[r²SCAN+rVV10] Zn2SnSb2Te [P3m1, no. 156]: density = 5.70 g/cm³, energy above competing phases = 42 meV/atom, cohesive energy = 2.68 eV/atom, states at Fermi level = 0.05 per eV per atom
[r²SCAN+rVV10] Ni2Au2Se5 [P2_1/m, no. 11]: density = 8.05 g/cm³, energy above competing phases = 45 meV/atom, cohesive energy = 3.65 eV/atom, states at Fermi level = 0.25 per eV per atom
[r²SCAN] Ge2RuO6 [Pbcn, no. 60]: net magnetic moment = 0.0 μB/atom
[r²SCAN+rVV10] MgTeO3 [R-3, no. 148]: volume = 15 Å³/atom
[r²SCAN+U+rVV10] BiFe3O6 [P63/mcm]: largest atomic moment = 3.88 μB, magnetisation = 0.00 T, lead of parallel spins over the best other order = -74 meV per magnetic atom
[r²SCAN] Cu2RuWO6 [P2/c, no. 13]: density = 6.40 g/cm³, energy above competing phases = 119 meV/atom, cohesive energy = 5.23 eV/atom, states at Fermi level = 0.08 per eV per atom
[r²SCAN] SrSi2 [Pnma], (001) surface: ionization energy = 3.4 eV
[r²SCAN] CuTa2O6 [P2_1/c, no. 14]: shear modulus = 79 GPa, Young's modulus = 208 GPa